First-principles data

1. a-InZnO (In:Zn = 1:1), O atom (neighbours Zn at 1.98 Å (which has 5 O), Zn at 2.02 Å (4 O), Zn at 2.02 Å (4 O), In at 2.16 Å (5 O); 2.42 Å from the defect) at interstitial H (charge 0; as H on metal; nearest metals Zn at 1.7 Å, In at 2.1 Å, In at 2.4 Å, In at 3.0 Å and In at 3.3 Å): DFT (r2SCAN) (remark: a learned potential made the glass; the structure isn't a minimum in HSE06; this form is never the stable one in HSE06) site-projected s spin magnetisation (PAW sphere) 0.004 electrons, α minus β p-electron population in the atom's PAW sphere 0.133 electrons
2. non-crystalline In–Ga–Zn oxide with [In]:[Ga]:[Zn] = 1:3:6, Zn atom (neighbours O at 1.86, 1.91 and 1.92 Å; nearest metal Zn at 2.98 Å; 2.32 Å from the defect) at an O vacancy (charge +1; the missing O was bonded to 1 In, 1 Ga and 2 Zn; nearest metals Ga at 1.9 Å, Zn at 2.0 Å, Zn at 2.3 Å, In at 2.8 Å and Ga at 3.5 Å): LAK on r²SCAN geometries (remark: a learned potential made the glass; this form is never the stable one in HSE06) site-projected s spin magnetisation (PAW sphere) -0.003 electrons, α minus β p-electron population in the atom's PAW sphere 0.002 electrons, d component of the site-projected spin magnetisation (PAW sphere) 0.010 electrons
3. a-GaZnO (Ga:Zn = 1:5), O atom (neighbours Ga at 1.84 Å (which has 3 O), Zn at 1.92 Å (3 O), Zn at 1.94 Å (4 O); 2.8 Å from the defect) at an O vacancy (charge +1; the missing O was bonded to 1 Ga and 3 Zn; nearest metals Ga at 1.8 Å, Zn at 2.3 Å, Zn at 2.3 Å, Zn at 2.4 Å and Zn at 3.5 Å): LAK on r²SCAN geometries (remark: a learned potential made the glass; this form is never the stable one in HSE06) site-projected s spin magnetisation (PAW sphere) 0.006 electrons, α minus β p-electron population in the atom's PAW sphere 0.100 electrons
4. amorphous In-Ga oxide (In:Ga = 1:2), O atom (neighbours Ga at 1.86 Å (which has 4 O), Ga at 1.93 Å (5 O), Ga at 1.95 Å (3 O); 4.97 Å from the defect) at an O vacancy (charge +1; the missing O was bonded to 1 In and 2 Ga; nearest metals Ga at 1.7 Å, In at 1.9 Å, Ga at 2.3 Å, In at 2.7 Å and Ga at 3.5 Å): HSE06 on r²SCAN geometries (remark: a learned potential made the glass; this form is never the stable one in HSE06) site-projected s spin magnetisation (PAW sphere) 0.008 electrons, α minus β p-electron population in the atom's PAW sphere 0.053 electrons
5. non-crystalline In–Ga–Zn oxide with [In]:[Ga]:[Zn] = 1:1:2, O atom (neighbours Zn at 1.96 Å (which has 4 O), Zn at 1.97 Å (4 O), Zn at 2.00 Å (5 O), Zn at 2.03 Å (5 O); 2.54 Å from the defect) at interstitial H (charge 0; as H on metal; nearest metals Zn at 1.8 Å, Zn at 2.4 Å, Zn at 2.4 Å, Zn at 2.7 Å and Zn at 3.1 Å): HSE06 on r²SCAN geometries (remark: a learned potential made the glass; this form is never the stable one in HSE06) site-projected s spin magnetisation (PAW sphere) 0.004 electrons, α minus β p-electron population in the atom's PAW sphere 0.069 electrons
6. a-GaZnO (Ga:Zn = 1:1), O atom (neighbours Ga at 1.85 Å (which has 4 O), Zn at 1.94 Å (3 O), Zn at 2.02 Å (4 O), Zn at 2.09 Å (3 O); 2.77 Å from the defect) at an O vacancy (charge +1; the missing O was bonded to 4 Zn; nearest metals Zn at 1.9 Å, Zn at 1.9 Å, Zn at 2.1 Å, Zn at 2.8 Å and Ga at 3.3 Å): LAK on r²SCAN geometries (remark: a learned potential made the glass; this form is never the stable one in HSE06) site-projected s spin magnetisation (PAW sphere) 0.008 electrons, α minus β p-electron population in the atom's PAW sphere 0.060 electrons
7. InGaZnO$_{4}$ with an amorphous structure, In atom (neighbours O at 2.08, 2.28, 2.31, 2.38 and 2.47 Å; nearest metal Zn at 2.92 Å; 2.24 Å from the defect) with the most spin in its sphere at an O vacancy holding two H (charge +1; as one H on metal and a hydroxyl; the missing O was bonded to 1 In and 2 Ga; nearest metals Ga at 2.0 Å, Ga at 2.2 Å, In at 2.3 Å, Zn at 2.9 Å and Zn at 3.0 Å): HSE06 on r²SCAN geometries (remark: a learned potential made the glass; it may ionize in a larger cell; this form is never the stable one in HSE06) site-projected s spin magnetisation (PAW sphere) 0.230 electrons, α minus β p-electron population in the atom's PAW sphere 0.061 electrons, d component of the site-projected spin magnetisation (PAW sphere) 0.002 electrons
8. amorphous In-Ga oxide (In:Ga = 1:5), H atom (neighbours Ga at 2.18 Å (which has 4 O); nearest O at 2.31 and 2.44 Å) with the most spin in its sphere at interstitial H (charge 0; as H on metal; nearest metals Ga at 2.2 Å, In at 2.8 Å, Ga at 2.8 Å, Ga at 3.0 Å and Ga at 3.1 Å): HSE06 on r²SCAN geometries (remark: a learned potential made the glass; the structure isn't a minimum in HSE06; this form is never the stable one in HSE06) site-projected s spin magnetisation (PAW sphere) 0.345 electrons
9. amorphous In-Ga-Zn oxide (In:Ga:Zn = 2:1:3), Ga atom (neighbours O at 1.80, 1.85 and 1.89 Å; nearest metal Zn at 2.73 Å; 2.25 Å from the defect) with the most spin in its sphere at an O vacancy holding one H (charge 0; as H on metal; the missing O was bonded to 2 In, 1 Ga and 1 Zn; nearest metals Zn at 2.1 Å, In at 2.2 Å, In at 2.2 Å, Ga at 2.2 Å and Zn at 3.4 Å): LAK on r²SCAN geometries (remark: a learned potential made the glass; this form is never the stable one in HSE06) site-projected s spin magnetisation (PAW sphere) 0.054 electrons, α minus β p-electron population in the atom's PAW sphere 0.089 electrons, d component of the site-projected spin magnetisation (PAW sphere) 0.009 electrons
10. non-crystalline In–Ga–Zn oxide with [In]:[Ga]:[Zn] = 1:4:1, In atom (neighbours O at 2.03, 2.08, 2.11, 2.13 and 2.16 Å; nearest metal Ga at 2.85 Å; 4.74 Å from the defect) at an O vacancy holding one H (charge 0; as H on metal; the missing O was bonded to 1 In, 1 Ga and 1 Zn; nearest metals Ga at 1.7 Å, In at 1.8 Å, Zn at 2.1 Å, Ga at 3.5 Å and Zn at 3.6 Å): HSE06 on r²SCAN geometries (remark: a learned potential made the glass; it may ionize in a larger cell; this form is never the stable one in HSE06) site-projected s spin magnetisation (PAW sphere) 0.003 electrons, α minus β p-electron population in the atom's PAW sphere 0.002 electrons, d component of the site-projected spin magnetisation (PAW sphere) 0.001 electrons
11. non-crystalline In–Ga–Zn oxide with [In]:[Ga]:[Zn] = 2:1:2, Ga atom (neighbours O at 1.83, 1.88 and 1.89 Å; nearest metal Zn at 2.84 Å; 1.58 Å from the defect) with the most spin in its sphere at an O vacancy (charge +1; the missing O was bonded to 1 In and 2 Ga; nearest metals Ga at 1.6 Å, Ga at 2.0 Å, In at 2.5 Å, Zn at 3.4 Å and Zn at 3.5 Å): HSE06 on r²SCAN geometries (remark: a learned potential made the glass; the structure isn't a minimum in HSE06; it may ionize in a larger cell; this form is never the stable one in HSE06) site-projected s spin magnetisation (PAW sphere) 0.146 electrons, α minus β p-electron population in the atom's PAW sphere 0.131 electrons, d component of the site-projected spin magnetisation (PAW sphere) 0.004 electrons
12. non-crystalline In–Ga–Zn oxide with [In]:[Ga]:[Zn] = 1:2:1, Zn atom (neighbours O at 1.89, 2.01, 2.02, 2.07 and 2.41 Å; nearest metal Zn at 2.72 Å; 4.25 Å from the defect) at an O vacancy (charge +1; the missing O was bonded to 2 Ga and 1 Zn; nearest metals Ga at 1.6 Å, Zn at 2.6 Å, Ga at 2.7 Å, Ga at 2.9 Å and Ga at 3.1 Å): HSE06 on r²SCAN geometries (remark: a learned potential made the glass; this form is never the stable one in HSE06) site-projected s spin magnetisation (PAW sphere) 0.002 electrons, α minus β p-electron population in the atom's PAW sphere 0.001 electrons, d component of the site-projected spin magnetisation (PAW sphere) 0.001 electrons
13. a-GaZnO (Ga:Zn = 1:2), O atom (neighbours Ga at 1.87 Å (which has 4 O), Ga at 1.88 Å (4 O), Ga at 1.99 Å (4 O); 2.62 Å from the defect) at an O vacancy (charge +1; the missing O was bonded to 1 Ga and 2 Zn; nearest metals Ga at 1.8 Å, Zn at 2.1 Å, Zn at 2.3 Å, Zn at 3.2 Å and Ga at 3.4 Å): DFT (r2SCAN) (remark: a learned potential made the glass; it may ionize in a larger cell; this form is never the stable one in HSE06) site-projected s spin magnetisation (PAW sphere) 0.012 electrons, α minus β p-electron population in the atom's PAW sphere 0.046 electrons
14. a-GaZnO (Ga:Zn = 2:1), O atom (neighbours Ga at 1.80 Å (which has 4 O), Zn at 1.92 Å (4 O), Zn at 1.97 Å (5 O); H at 2.25 Å; 2.24 Å from the defect) at an O vacancy holding two H (charge +1; as two H on metals; the missing O was bonded to 2 Ga and 2 Zn; nearest metals Ga at 2.2 Å, Zn at 2.4 Å, Ga at 2.4 Å, Zn at 2.6 Å and Ga at 3.6 Å): HSE06 on r²SCAN geometries (remark: a learned potential made the glass; this form is never the stable one in HSE06) site-projected s spin magnetisation (PAW sphere) 0.005 electrons, α minus β p-electron population in the atom's PAW sphere 0.095 electrons
15. non-crystalline In–Ga–Zn oxide with [In]:[Ga]:[Zn] = 2:3:1, O atom (neighbours Zn at 1.95 Å (which has 4 O), In at 2.11 Å (5 O), In at 2.15 Å (5 O), In at 2.22 Å (6 O); 3.22 Å from the defect) at an O vacancy (charge +1; the missing O was bonded to 2 In, 1 Ga and 1 Zn; nearest metals In at 1.9 Å, Zn at 2.2 Å, In at 2.4 Å, Ga at 2.6 Å and Ga at 3.7 Å): DFT (r2SCAN) (remark: a learned potential made the glass; it may ionize in a larger cell; this form is never the stable one in HSE06) site-projected s spin magnetisation (PAW sphere) 0.006 electrons, α minus β p-electron population in the atom's PAW sphere 0.042 electrons
16. Ga$_{2}$O$_{3}$ with an amorphous structure, Ga atom (neighbours O at 1.84, 1.87 and 1.90 Å; nearest metal Ga at 3.07 Å; 1.71 Å from the defect) with the most spin in its sphere at an O vacancy holding one H (charge 0; as H on metal; the missing O was bonded to 3 Ga; nearest metals Ga at 1.7 Å, Ga at 1.9 Å, Ga at 2.5 Å, Ga at 3.3 Å and Ga at 3.3 Å): HSE06 on r²SCAN geometries (remark: a learned potential made the glass; this form is never the stable one in HSE06) site-projected s spin magnetisation (PAW sphere) 0.205 electrons, α minus β p-electron population in the atom's PAW sphere 0.143 electrons, d component of the site-projected spin magnetisation (PAW sphere) 0.000 electrons
17. amorphous In-Ga-Zn oxide (In:Ga:Zn = 1:3:2), Ga atom (neighbours O at 1.83, 1.83 and 1.88 Å; H at 1.56 Å; nearest metal Zn at 2.88 Å; 1.56 Å from the defect) at an O vacancy holding one H (charge 0; as H on metal; the missing O was bonded to 2 Ga and 1 Zn; nearest metals Ga at 1.7 Å, Zn at 1.9 Å, Ga at 1.9 Å, Ga at 2.9 Å and Zn at 3.5 Å): DFT (r2SCAN) (remark: a learned potential made the glass; this form is never the stable one in HSE06) site-projected s spin magnetisation (PAW sphere) 0.025 electrons, α minus β p-electron population in the atom's PAW sphere 0.028 electrons, d component of the site-projected spin magnetisation (PAW sphere) 0.006 electrons
18. non-crystalline In–Ga–Zn oxide with [In]:[Ga]:[Zn] = 1:1:4, In atom (neighbours O at 2.15, 2.16, 2.18, 2.23, 2.24 and 2.38 Å; nearest metal Ga at 3.04 Å; 5.19 Å from the defect) at an O vacancy (charge +1; the missing O was bonded to 1 In, 1 Ga and 1 Zn; nearest metals In at 1.9 Å, Zn at 2.2 Å, Ga at 2.8 Å, Zn at 3.1 Å and Zn at 3.3 Å): LAK on r²SCAN geometries (remark: a learned potential made the glass; it may ionize in a larger cell; this form is never the stable one in HSE06) site-projected s spin magnetisation (PAW sphere) 0.004 electrons, α minus β p-electron population in the atom's PAW sphere 0.001 electrons, d component of the site-projected spin magnetisation (PAW sphere) 0.000 electrons
19. non-crystalline In–Ga–Zn oxide with [In]:[Ga]:[Zn] = 5:1:6, Zn atom (neighbours O at 1.93, 1.94, 2.05 and 2.38 Å; nearest metal In at 3.01 Å; 1.83 Å from the defect) at an O vacancy (charge +1; the missing O was bonded to 1 In and 3 Zn; nearest metals Zn at 1.8 Å, In at 2.0 Å, Zn at 2.5 Å, Zn at 2.8 Å and Zn at 3.7 Å): HSE06 on r²SCAN geometries (remark: a learned potential made the glass; it may ionize in a larger cell; this form is never the stable one in HSE06) site-projected s spin magnetisation (PAW sphere) 0.022 electrons, α minus β p-electron population in the atom's PAW sphere 0.028 electrons, d component of the site-projected spin magnetisation (PAW sphere) 0.010 electrons
20. non-crystalline In–Ga–Zn oxide with [In]:[Ga]:[Zn] = 2:1:1, H atom (neighbours Zn at 1.67 Å (which has 3 O), In at 1.83 Å (4 O); nearest O at 2.32 and 2.72 Å) at an O vacancy holding one H (charge 0; as H on metal; the missing O was bonded to 3 In and 1 Zn; nearest metals Ga at 1.7 Å, In at 1.8 Å, In at 2.3 Å, Zn at 2.9 Å and In at 3.6 Å): LAK on r²SCAN geometries (remark: a learned potential made the glass; this form is never the stable one in HSE06) site-projected s spin magnetisation (PAW sphere) 0.002 electrons
21. amorphous In-Zn oxide (In:Zn = 2:1), In atom (neighbours O at 2.13, 2.17, 2.17, 2.21, 2.21 and 2.24 Å; nearest metal Zn at 3.13 Å; 4.57 Å from the defect) at interstitial H (charge 0; as H on metal; nearest metals Zn at 1.7 Å, In at 2.3 Å, Zn at 2.4 Å, Zn at 2.6 Å and In at 3.2 Å): DFT (r2SCAN) (remark: a learned potential made the glass; the structure isn't a minimum in HSE06; this form is never the stable one in HSE06) site-projected s spin magnetisation (PAW sphere) -0.001 electrons, α minus β p-electron population in the atom's PAW sphere 0.002 electrons, d component of the site-projected spin magnetisation (PAW sphere) 0.003 electrons
22. a-InGaO (In:Ga = 2:1), In atom (neighbours O at 2.06, 2.08, 2.15, 2.21, 2.25 and 2.57 Å; nearest metal In at 3.11 Å; 5.37 Å from the defect) at an O vacancy (charge +1; the missing O was bonded to 3 In and 1 Ga; nearest metals In at 1.9 Å, In at 2.1 Å, Ga at 2.2 Å, In at 2.7 Å and Ga at 3.3 Å): LAK on r²SCAN geometries (remark: a learned potential made the glass; this form is never the stable one in HSE06) site-projected s spin magnetisation (PAW sphere) 0.002 electrons, α minus β p-electron population in the atom's PAW sphere 0.001 electrons, d component of the site-projected spin magnetisation (PAW sphere) 0.001 electrons
23. a-GaZnO (Ga:Zn = 5:1), Ga atom (neighbours O at 1.83, 1.89 and 1.90 Å; H at 1.57 Å; nearest metal Ga at 3.00 Å; 1.57 Å from the defect) at an O vacancy holding one H (charge 0; as H on metal; the missing O was bonded to 3 Ga; nearest metals Ga at 1.7 Å, Ga at 2.2 Å, Ga at 2.4 Å, Ga at 3.1 Å and Zn at 3.5 Å): DFT (r2SCAN) (remark: a learned potential made the glass; this form is never the stable one in HSE06) site-projected s spin magnetisation (PAW sphere) -0.006 electrons, α minus β p-electron population in the atom's PAW sphere 0.003 electrons, d component of the site-projected spin magnetisation (PAW sphere) 0.012 electrons
24. a-InZnO (In:Zn = 1:2), In atom (neighbours O at 2.05, 2.13, 2.16, 2.19 and 2.22 Å; nearest metal Zn at 3.05 Å; 3.3 Å from the defect) at interstitial H (charge 0; as H on metal; nearest metals Zn at 1.7 Å, In at 2.2 Å, Zn at 2.3 Å, Zn at 2.7 Å and In at 3.2 Å): DFT (r2SCAN) (remark: a learned potential made the glass; the structure isn't a minimum in HSE06; this form is never the stable one in HSE06) site-projected s spin magnetisation (PAW sphere) -0.001 electrons, α minus β p-electron population in the atom's PAW sphere -0.002 electrons, d component of the site-projected spin magnetisation (PAW sphere) 0.000 electrons